Calculated properties

We ran r²SCAN on Mg8Ni2In (C2/m) and found that its DOS at the Fermi level is 0.35 per eV per atom.

We ran r²SCAN on tetragonal Sr2InTaO6 (I4/m) and found that its electron occupation of the 5s subshell per indium atom is 0.5, its In 5s-band center vs. VBM (occupied states) is -5.19 eV, its electron occupation of the 5p subshell per indium atom is 0.7, its In 5p-band center vs. VBM (occupied states) is -3.19 eV, its electron occupation of the 5d subshell per tantalum atom is 2.4 and its Ta 5d-band center vs. VBM (occupied states) is -3.23 eV.

We ran r²SCAN on tetragonal LaPd6Al (P4/mmm) and found that its V/N is 16.6 Å³ per atom.

When monoclinic zinc orthotitanate (Zn2TiO4) (C2/m) is calculated with HSE06, the theoretical minimum vertical gap between the valence and conduction bands is 4.06 eV and the theoretical band gap with SOC is 3.97 eV. In experiments on Zn2TiO4 (cubic inverse spinel, Fd-3m), the optical gap is 3.44 eV (direct Tauc plot, phase assigned within multiphase powder, diffuse reflectance Tauc plot).

We ran r²SCAN on CrB-type scandium monosilicide and found that its CIELAB lightness L* is 71, its color coordinate a* is 0.00, its b* value is -4 and its C* value in CIELAB color space is 4.

We ran r²SCAN on In3GaO6 (Ia-3) and found that its energy separation between the two highest valence bands is 0.00 eV.

When monoclinic La4YIn (P21/m) is calculated with r²SCAN, the modulus of elasticity in shear is 17.7 GPa, the E-modulus is 45.2 GPa, the ν is 0.27, the density is 6.28 g/cm^3, the bulk modulus (K) is 33.5 GPa and the universal anisotropy index A^U is 0.41.

We ran r²SCAN on tetragonal V2MnFe (P4/mmm) and found that its V/N is 13.2 Å³ per atom.